DFT results

| formula | symmetry | case | method | remark | result |
|---|---|---|---|---|---|
| IrSc2 | Fd-3m, no. 227 | - | sX-LDA | - | near-Fermi-level density of states (DOS, window half-width ≈ 0.4 eV) 0.678 states/eV per atom |
| GeLa2Rh | Amm2, no. 38 | Rh_i× defect, supercell size: 24 atoms, reference: pure elements | r2SCAN+SOC | doubtful: it includes the strain energy of another functional's geometry | energy of formation 0.26 eV |
| BCuPd3Sr | P6/mmm, no. 191 | V_Pd× defect, supercell size: 36 atoms, reference: pure elements | BEEF-vdW | doubtful: it includes the strain energy of another functional's geometry | energy of formation 1.99 eV |
| AgAuSb (110) | F-43m, no. 216 | slab thickness = 4.5 Å | DFT-r2SCAN | - | average nearest-neighbor distance 2.729 Å; film thickness (nucleus to nucleus) 2.328 Å; closest atom–atom distance 2.725 Å |
| Pd5Zn6 | C2/m, no. 12 | - | DFT-PBEsol | doubtful: it relaxed to a cell whose proportions differ from the given one's by over 8% | near-Fermi-level density of states (DOS, window half-width ≈ 0.4 eV) 0.310 states/eV per atom; G_VRH 38.35 GPa; Young's modulus (Voigt–Reuss–Hill average) 105.4 GPa; ν (Hill average) 0.374; longitudinal wave speed c_L in a polycrystal 4.441 km/s; transverse sound velocity v_t of the polycrystalline aggregate 1.991 km/s |
| CdS3SeZn3 | Amm2, no. 38 | - | DFT-HSE06 | - | theoretical largest eigenvalue gap in the neighborhood of the Fermi level 2.172 eV; theoretical occupied-unoccupied gap 2.172 eV |
| Cd2GeSe4 | I-42m, no. 121 | - | DFT-HSE06 | - | theoretical E_g^dir 2.365 eV |
| Ru6Si5Zn | C2/m, no. 12 | As_Si defect (site 1 of 3), substitution level 1/10 | DFT-r2SCAN | - | a-axis lattice constant 7.187 Å; b-axis lattice constant 12.43 Å; c-axis length 4.140 Å; mean dopant–neighbour distance over the 8 closest atoms 2.538 Å; ΔV_atom/V_atom 1.136 % |
| Ag9Al2Sn | P4/mmm | Ga substituting for Al, 1 in 4 | DFT-PBEsol | - | a-axis lattice constant 4.093 Å; c-axis length 12.11 Å; mean dopant–neighbour distance over the 12 closest atoms 2.858 Å; ΔV_atom/V_atom 0.188 % |
| ClFHNa3 | C2/m, no. 12 | - | DFT-PBEsol | - | V/N 16.5 Å³ per atom |
| CoF4Rb2 (001) | I4/mmm, no. 139 | slab thickness = 13.7 Å | DFT-r2SCAN | - | net magnetic moment μ 0.43 μB/atom |
| Al3As2P | I-4m2, no. 119 | P_i× defect, supercell size: 30 atoms, reference: pure elements | SevenNet-0 (machine-learned potential) | - | energy of formation 2.14 eV |